At the B2GP-PLYP-D3(BJ)//ωB97X-D3(BJ) level, the gas-phase DEA reaction CF3OCF=CF2 + e⁻ → CF3OCCF2 + F⁻ (parent molecule: perfluoro(methyl vinyl ether)) (remark: not checked against measurements) shows a minimum energy thermochemically required for the reaction at 0 K of 1.84 eV.
According to r²SCAN-D4//ωB97X-D3(BJ), the gas-phase dissociative ionization e⁻ + Fe(CO)4(SMe2) → Fe(CO)4 + Me2S⁺ + 2 e⁻ (remark: not checked against measurements; the double hybrid and the other functionals disagree; a ground state's spin is unsure) has a minimum energy thermochemically required for the reaction at 0 K of 9.81 eV.
At the PBE0-D3(BJ)//ωB97X-D3(BJ) level, the gas-phase dissociative ionization e⁻ + InCl3(py) → InCl2(py) + Cl⁺ + 2 e⁻ (py: pyridine) (remark: not checked against measurements) shows a minimum energy thermochemically required for the reaction at 0 K of 16.93 eV.
At the CCSD(T)//ωB97X-D3(BJ) level, the gas-phase dissociative ionization e⁻ + BH2(OH) → BH2 + OH⁺ + 2 e⁻ (remark: not checked against measurements) shows a minimum energy thermochemically required for the reaction at 0 K of 19.40 eV.